[r2SCAN meta-GGA] Be₂Co₃Si (space group P3̄m1): average Bader volume per Co atom = 13.6 Å3, average Bader volume per Be atom = 1.9 Å3, average Bader volume per Si atom = 9.8 Å3
[r2SCAN meta-GGA] AgCa₂La (space group P4mm): average Bader volume per Ca atom = 26.9 Å3, average Bader volume per La atom = 42.3 Å3, average Bader volume per Ag atom = 40.8 Å3